Compound, Space group, System, Method, Remark, Result
Ca2SeS, P4/mmm, -, HSE06@PBE, -, calculated band gap E_g 3.2 eV
rock-salt BaSe, Fm-3m, -, PBEsol, -, mean phonon thermal conductivity κ_ph at a temperature of 300 K 8.324 W/(m·K); isotropic average of the lattice thermal conductivity tensor at 300 K in the absence of isotopic disorder 8.542 W/(m·K)
breithauptite (nickel antimonide), P63/mmc, +3% [0001] uniaxial strain, r²SCAN, -, resistivity ρ at 300 K 9 uOhm cm
Al3NP2, Imm2, -, PBEsol, -, volume 16 Å^3/atom
Al2PAs, P-4m2, "+2% biaxial strain in the (001) plane, other dimensions held", r²SCAN, -, hole conductivity effective mass (directional harmonic mean) 0.301 m_0; ΔE vs. the undeformed cell 9.716 meV/atom; mean in-plane stress σ_∥ (positive = tensile) 3.493 GPa
Al4PAsSb2, I-42m, -, PBEsol, -, lowest zone-center optical phonon frequency (negative if imaginary) 80.10 cm-1; mean phonon thermal conductivity κ_ph at a temperature of 300 K 28.41 W/(m·K); basal-plane (⊥ c) lattice thermal conductivity at T = 300 K 30.85 W/(m·K); c-axis phonon thermal conductivity κ_ph at T = 300 K 23.52 W/(m·K); isotropic average of the lattice thermal conductivity tensor at 300 K in the absence of isotopic disorder 28.96 W/(m·K)
PdNiSn2, P-3m1, -, PET-OMat-S (machine-learned potential), -, volume 19 Å^3/atom
rhombohedral antimony, R-3m, external pressure of 2 GPa, WC, doubtful, D(E) averaged from about 0.2 eV below to about 0.2 eV above E_F 0.117 states/eV per atom